Simulation summary

DFT-r2SCAN predicts that Se6Zn (space group C2, no. 5) has a hot-hole polar optical phonon emission time of 26.3 fs, a hot-hole cooling rate due to polar phonons of 0.397 eV/ps, a hot-hole mass of 0.752 m0 and a Pekar factor 1/ε_∞ − 1/ε_0 for hot-carrier cooling of 0.0215.